Formula & Space group & Theory & Result \\
\hline
orthorhombic triiron aluminide & Immm & r2SCAN meta-GGA & volume-normalized absorption cross section of a small nanosphere in water (400–700 nm) 18 μm²/μm³; volume-normalized absorption cross section of a small nanosphere in water (700–1350 nm) 6.0 μm²/μm³ \\
Ag3Zn2In2 & P-1 & r2SCAN meta-GGA & maximum ρλ over the transport axes 14.3 ×10⁻¹⁶ Ω m² \\
trigonal Zr10Si7 & P-31m & r2SCAN meta-GGA & second-order elastic constant C11 268 GPa; second-order elastic constant C12 82.0 GPa; second-order elastic constant C13 69.1 GPa; second-order elastic constant C33 234 GPa; second-order elastic constant C44 74.5 GPa; second-order elastic constant C15 14.4 GPa \\
tetragonal CaYPd6 & P4/mmm & r2SCAN meta-GGA & maximum ρλ over the transport axes 14.0 ×10⁻¹⁶ Ω m² \\